ωB97X-D3(BJ) gives the precursor complex in the gas-phase ligand metathesis of Co(CH2CHCH2)(CO)3 with Al(CH3)2Cl giving CoCl(CO)3 and Al(CH2CHCH2)(CH3)2 (calculated as a singlet) a separation of the aluminum and carbon atoms between which the reaction forms a bond of 3.09 Å and a MBO(Al–C) for the bond formed during the reaction of 0.04.
B3LYP-D4/C-PCM gives the aqueous cleavage of the Hf-O bond of Hf(OH)3-OY(OH)2(H2O) (a cluster model of doped or mixed HfO2) by HF with H3O⁺ (3 extra explicit H2O, [preassociated etchant] = 1 M, via initial coordination of the entering group to the metal) (remark: this method missed its lab check; the metal has fewer neighbors than in many solids, so may react far more easily than its film; the metal may hold too few waters; ωB97M-V's barriers on metals are below measured ones; forms with a further bridge, which can be much lower, were left out) a free energy difference at 25 °C between the two points that fix the ωB97M-V barrier (upper minus lower) of 40.3 kJ mol⁻¹.
r2SCAN ΔSCF on r2SCAN+rVV10 geometries predicts that a surface Ga atom (bonded to 4 O, and to O of the adsorbate; 2.3 Å below the adsorbate-free surface's top heavy atom) beside intact adsorbed iPrOH on amorphous InGaZnO4 with 6.9 OH groups/nm² (surface coverage 0.86 nm⁻²) (remark: its lab check passed, but had no case like this; one small patch, and a learned potential made the glass; the surface is metastable, as it has a lower form) has a ΔBE(Ga 2p3/2) vs. the substrate peak of 0.53 eV, an initial-state Ga 2p3/2 chemical shift referenced to the substrate signal of 0.29 eV and a final-state term of ΔE_B(Ga 2p3/2) relative to the substrate peak of 0.24 eV.
DFT-r2SCAN gives an Ag interstitial defect (Ag_i) in beta-Si3N4 (q = +1) (remark: such values missed their lab check) a mean initial-state N 1s binding energy shift of 3 atoms at 2.4 Å from the defect centre, relative to the pristine crystal of 1.03 eV and a mean initial-state N 1s binding energy shift of 6 atoms at 2.8 Å from the defect centre, relative to the pristine crystal of 0.67 eV.
RPBE predicts that the migration of a lattice Os atom into a neighboring V_Os site in Os2Al3 [I4/mmm, No. 139] (d = 3.03 Å, Δ(x, y, z) = (0, 0, 0.21) in fractional coordinates) (remark: not checked against measurements) has a migration energy E_m of 2.29 eV.
r2SCAN+rVV10 predicts that the reaction O-H* + GaEt3 → O-GaEt2* + C2H6 (first ligand exchange) on OH-terminated β-Ga2O3(010) with 5.8 terminal OH/nm² plus 5.8 bridging OH/nm² (cell cross-section 1.37 nm² parallel to the surface) (remark: not checked against measurements) has a precursor-state adsorption energy before reaction (negative = bound) of -1.34 eV, a reaction energy from separated reactants to separated products of -1.81 eV, an energy change from the separated reactants to the separated products, at the energetically preferred site found of -2.27 eV, an energy change from separated reactants to products still adsorbed on the surface of -2.09 eV and a desorption energy of the gaseous product of 0.28 eV.
RPBE//r2SCAN+rVV10 gives the reaction Cl* + H* → HCl(g) (recombinative desorption; both atoms leave one Si atom) with both atoms from the first of two neighbouring top atoms that aren't dimerised (SiH-Cl and SiH-H) on otherwise H-terminated Si(001)-2×1 with +3.0% in-plane strain (cell cross-section 2.51 nm² parallel to the surface) (remark: not checked against measurements) a ΔE to the non-interacting products (reaction energy) of 1.97 eV, a ΔE_r to the adsorbed product state, prior to desorption of 1.94 eV and a desorption energy of the gaseous product of 0.03 eV.
DFT-PBEsol predicts that NbAl3 [I4/mmm] (D022 structure) has a unit-cell edge length a of 3.825 Å and a c-axis length of 8.571 Å.
a collision-limit estimate on r2SCAN-D4//PBE0-D3(BJ) gives the gas-phase reaction Cr(C2Me2)(CO)5 → Cr(CO)5 + butyne (C2Me2: 2-butyne, butyne: 2-butyne) (remark: not checked against measurements) a log10 of an upper bound on the high-pressure rate constant in s⁻¹ at 200 °C of 7.0, a log10 of an upper bound on the high-pressure rate constant in s⁻¹ at 300 °C of 9.0 and a log10 of an upper bound on the high-pressure rate constant in s⁻¹ at 400 °C of 10.4.
BEEF-vdW + harmonic transition-state theory on rescaled rev-vdW-DF2 geometries and vibrations gives H migration at W(110) (toward the bulk) (the most weakly bound atom of an adsorbed layer of 15.8 H atoms/nm² (9 per cell), with the others left on the surface, from its most stable site on the surface to that up to 2.15 Å deep, no tunneling) (remark: not checked against measurements; rough, as the saddle is mainly a motion of other atoms; the saddle leads to a state with another adatom moved) a rate constant at 200 °C expressed as log₁₀(k/s⁻¹) of -0.8, a rate constant at 300 °C expressed as log₁₀(k/s⁻¹) of 1.6 and a rate constant at 400 °C expressed as log₁₀(k/s⁻¹) of 3.3.
rev-vdW-DF2//r2SCAN+rVV10 gives the reaction HfCl2* + F* + HCl(g) → HfCl3* + HF(g) at a top Hf atom (originally bonded to 6 F) on glassy HfOF2 (simulation cell with a 1.39 nm² cross-section parallel to the surface) (remark: not checked against measurements; one site of one small amorphous model) a ΔE_uptake of the ligand of 0.32 eV.
r2SCAN-D4//ωB97X-D3(BJ) predicts that gaseous c-C4H6F2 (name: 1,1-difluorocyclobutane) has a first adiabatic ionization energy of 9.79 eV.
r2SCAN+rVV10 gives an adsorbed Ru monomer on TiN(111) with a full NH overlayer that continues the N sublattice (not reacted with the substrate) (remark: this method missed its lab check; an idealized termination) an adatom binding energy E_b, free-atom reference (positive = bound) of 2.93 eV.
DFT-HSE06 predicts that a K dopant on a Si site (KSi) in ordered Ge0.25Si0.75 [P-4m2, No. 115] (chemically ordered alloy, 2g lattice site, coordination shell of 2 Si and 2 Ge with mean radius 2.38 Å) (remark: this charge state isn't settled) has a nearest-neighbour K–Ge distance, charge state -2 of 3.10 Å and an off-center displacement of K (charge state -2) of 1.11 Å.
ωB97M-V//r2SCAN+rVV10 predicts that the reaction Al(SCH3)2* + F* + CH3SH(g) → Al(SCH3)3* + HF(g) at the added Al atom (originally bonded to 5 F) on α-AlF3(01-12) carrying one AlF3 adspecies (simulation cell with a 1.92 nm² cross-section parallel to the surface) (remark: not checked against measurements) has a ΔE_uptake of the ligand of 0.85 eV.
HISS + one-dimensional multiphonon theory with HSE06 coupling predicts that a Te dopant on an O site (TeO) in baddeleyite (ZrO2) (3-fold Zr-coordinated O site, mean distance 2.09 Å, total magnetic moment 0 μB for q = +2 and 1 μB for q = +1, metastable configuration for q = +1) (remark: it has rearranged away from the named sites; one charge is never the lowest (negative U); from an extrapolated curve; near or past the s-wave limit, so it only shows fast capture; depends on where the coupling is taken; such values missed their lab check badly, and real capture can be far faster) has a σ_n (direct multiphonon, 300 K, q = +2) of 9.5e-14 cm².
HSE06 on r2SCAN+rVV10 geometries predicts that Sr-substituted polar orthorhombic HfO2 with Sr on 3.12% of cation sites and 1.56% of the O sites vacant to compensate it (ε_xx = ε_yy = +1% referred to the polar phase's (111) plane, this phase's own lowest-energy orientation, one SQS realization, Hf31SrO63) (remark: not checked against measurements) has a computed E_gap (counting any defect levels) of 5.29 eV.
DFT-r2SCAN predicts that a freestanding (100) thin film (t = 3 nm) of NiAl [Pm-3m, No. 221] (thickness 21 atomic layers, two Al-terminated surfaces, T = 300 K, I ∥ [011]) (remark: not checked against measurements) has a width-normalized ballistic conductance of 38.5 G₀/nm, an area-specific ballistic conductance G_bal/A of 0.993 ×10¹⁵ S/m², a ratio of ballistic conductance per cross-sectional area to that of the bulk of 0.966 and a ratio of electrical conductivity to that of the bulk for a common constant relaxation time of 0.969.
rev-vdW-DF2 on r2SCAN+rVV10 geometries predicts that one B atom on free-standing monolayer h-BN with a single N vacancy (the relaxed defect's two sides differ, and one is called the upper) (remark: r2SCAN+rVV10 missed the one such barrier measured; only between two bound sites, not for getting free; leaving the opening costs more; changing places with one of the sheet's atoms may be far easier; partly strain, at r2SCAN+rVV10's lattice constant) has a barrier to pass through the sheet from where it lands (from above) of 0.30 eV and a barrier to pass through the sheet from where it lands (from below) of 0.30 eV.
RPBE//rev-vdW-DF2 predicts that the elementary step NbI5* + SiI3* → NbI4* + SiI4* on Si-terminated NbSi2(10-12) (remark: close to its periodic image, so may depend on the cell's size; further bonds break past the saddle) has a transition-state energy relative to the separately adsorbed reactants of 0.88 eV.
PBE0-D3(BJ) gives gaseous Hf(OMe)4(SMe2) a shortest Hf-O bond length (center to ligand) of 1.919 Å, a maximum centre–ligand Hf–O bond distance of 1.965 Å, a coordination bond length Hf-S, central atom to ligand of 2.875 Å, an IAO atomic charge at the Hf centre of 1.52 e and a Bader charge of the central Hf atom of 2.67 e.
harmonic transition-state theory on r2SCAN+rVV10//rev-vdW-DF2 gives CH3CH(CH3)NCCHNC(CH3)CH3* dissociation into CH3CH(CH3)NCCHN* and CH3CCH3* on the Co/Si-terminated CoSi(100) surface (remark: the same calculation in rev-vdW-DF2 missed its lab check on barriers; the slab's lower magnetic state isn't used) a log10 of the forward rate coefficient in s⁻¹ at 200 °C of -1.4, a log10 of the forward rate coefficient in s⁻¹ at 300 °C of 1.3, a log10 of the forward rate coefficient in s⁻¹ at 400 °C of 3.2, a common logarithm of the rate constant of the back reaction in s⁻¹ per site, at 300 °C and unit coverages of 0.3 and a reactive sticking coefficient at 300 °C (log10) of 0.0.
RPBE gives a Hf monomer on Ni(111) (remark: the same calculation in r2SCAN+rVV10 missed its lab check on barriers) a hopping diffusion barrier E_hop along the lowest-barrier direction of 0.105 eV.
optB88-vdW//rev-vdW-DF2 gives MoO2Cl2 adsorbed on Mo(110) already carrying 10.7 NH adsorbates per square nanometre (1.12 nm² of surface per periodic cell) (remark: the same calculation in rev-vdW-DF2 missed its lab check on clean surfaces; the layer rearranges into a higher form than its reference, and a lower one may exist; it may split as it lands) a shift in adsorption energy vs. the clean surface (positive if weaker) of 2.21 eV.
transition-state theory on rev-vdW-DF2//r2SCAN+rVV10 gives HfCl4 adsorbed on bare Pt(111) (1.07 nm² cell) (remark: this method missed its lab check on desorption; its electronic state is in doubt) an Arrhenius E_des for intact molecular desorption at 250 °C of 1.39 eV, a log10 of the molecular desorption rate constant in s⁻¹ at 150 °C of 0.6, a log10 of the molecular desorption rate constant in s⁻¹ at 250 °C of 3.7, a log10 of the molecular desorption rate constant in s⁻¹ at 350 °C of 5.9 and a log10 of the molecular desorption rate constant in s⁻¹ at 450 °C of 7.4.
r2SCAN+rVV10 predicts that the reaction SnH4(g) → SnH3* + H* (dissociative adsorption) at the two atoms of one dimer (bare Ge and bare Ge) on Si(001)-(2×1) with all other surface sites capped by H (cell cross-section 2.36 nm² parallel to the surface) has a d(Sn–Ge) at the TS (bond formed) of 3.18 Å, a d(H–Ge) at the TS (bond formed) of 1.68 Å, a transition-state interatomic distance of the Sn–H bond broken in the reaction of 1.97 Å and a ν_i(TS), lower bound of 80 cm-1.
ωB97M-V//ωB97X-D3(BJ) predicts that the gas-phase ion-pair formation e⁻ + GaMe(NCO) → GaMe⁺ + NCO⁻ + e⁻ (remark: not checked against measurements) has a 0 K thermochemical limit for the reaction of 7.14 eV.
transition-state theory on rev-vdW-DF2//r2SCAN+rVV10 gives the reaction Ru(EtCp)2 → C14H17Ru* + H* (by C-H scission; Ru(EtCp)2 = bis(ethylcyclopentadienyl)ruthenium) at a full inhibitor layer of butanethiol (bound by BuSH + OH* → C4H9S* + H2O; 5.7 per nm²) on wurtzite-type CoO(0001) surface with a bridging OH coverage of 5.7 nm⁻² (model of the native oxide of Co) (A = 1.40 nm², P = 10 Pa) (remark: not checked against measurements; from a constrained structure, not a true saddle; the final products' energy is unknown; this method nearly closes the oxide's gap; with estimated vibrations) a log10 of the net rate per site in s⁻¹ at 150 °C, for this reaction in the absence of competing ones of -75.9, a log10 of the net rate per site in s⁻¹ at 250 °C, for this reaction in the absence of competing ones of -61.6 and a log10 of the net rate per site in s⁻¹ at 350 °C, for this reaction in the absence of competing ones of -51.9.
optB88-vdW//rev-vdW-DF2 gives SiH(ads) on CoSi2(110), mixed Co–Si termination (1.21 nm² of surface per periodic cell) (remark: not checked against measurements; at best metastable in rev-vdW-DF2) an average formation energy per adsorbate with respect to SiH4 and H2 gases, 12.4 adsorbates/nm² of -0.38 eV, an average formation energy per adsorbate with respect to SiH4 and H2 gases, 13.2 adsorbates/nm² of -0.28 eV and an average formation energy per adsorbate with respect to SiH4 and H2 gases, 14.0 adsorbates/nm² of -0.21 eV.
DFT-PBEsol predicts that wz-Al0.75Sc0.25N with Zr and compensating vacancies on 6.25% and 2.08% of the cation lattice sites, respectively ((0001) thin film under -1% biaxial strain, one quasirandom Al32Sc12Zr3N48 supercell) (remark: not checked against measurements) has a static dielectric tensor component ε_11 = ε_22 at constant strain (3 ∥ c) of 10.12 and a static dielectric tensor component ε_33 at fixed strain of 15.62.
RPBE//r2SCAN+rVV10 gives the reaction Si2H6(g) → SiH3* + SiH3* (dissociative adsorption; SiH3 goes to the Si atom and SiH3 to the C atom) at the two atoms of one dimer (bare Si and bare C) on Si(001)-(2×1) with all other surface sites capped by H (cell cross-section 2.36 nm² parallel to the surface) (remark: not checked against measurements) a precursor-state adsorption energy before reaction (negative = bound) of 0.31 eV and an E_rxn (product vs. separated reactants) of -1.64 eV.
DLPNO-CCSD(T)/CBS//B3LYP-D4 plus ωB97M-V/SMD solvation predicts that the aqueous cleavage of the Si-N bond of Si(NHSiH3)2F-NHSiH3 (a cluster model of silicon nitride) by HF2⁻ (3 further explicit waters, etchant at 1 mol/L, associative path) (remark: this method missed its lab check) has a G_rel of the reactant complex (RC) at 25 °C, with the infinitely separated reactants set to zero of 25.1 kJ mol⁻¹, a relative Gibbs energy of TS1 (Si-F formation, 25 °C, separated reactants taken as zero) of 44.0 kJ mol⁻¹, a free energy of intermediate 1 (adduct) at 25 °C with respect to the separated reactants of 15.4 kJ mol⁻¹, a free energy at 25 °C of the second activated complex (2 hydrogen transfers) relative to the sum of the individual reactant free energies of 38.7 kJ mol⁻¹, a ΔG of the second intermediate vs. separated reactants (adduct, 25 °C) of 0.4 kJ mol⁻¹ and a Gibbs energy ΔG of the Si–N bond-breaking transition state TS3 at 25 °C referenced to infinitely separated reactants of 11.2 kJ mol⁻¹.